Calculated properties

A surface Mo atom (bonded to 10 Mo, and to C of the adsorbate; level with the adsorbate-free surface's top heavy atom; one of 2 alike) beside intact adsorbed NiCp2 on clean Mo(110) (0.89 nm⁻² coverage) was studied in PBEsol ΔSCF on r2SCAN+rVV10 geometries (remark: its lab check passed, but had no case like this; partly dissociated, with a bond stretched by over 18%; at best metastable, as a reacted form is lower), where its core-level Mo 3d5/2 binding energy (from the Fermi level, calibrated to one measured line) equals 227.71 eV and its core-level Mo 3d5/2 binding-energy shift (relative to the substrate's own line) equals -0.18 eV.